DFT results

[DFT-r2SCAN] cubic Sr4Al6O12Se (100) surface (I-43m, #217) (remark: perhaps lowered by a distortion): E_surf = 1.55 J/m^2
[DFT-r2SCAN] trigonal PdAs2O6 (0001) surface (P-31m, #162): E_surf = 0.93 J/m^2